V3W15P2 (space group I-4m2, no. 119), spin polarisation off by DFT (r2SCAN) → volume per atom 15 Å3/atom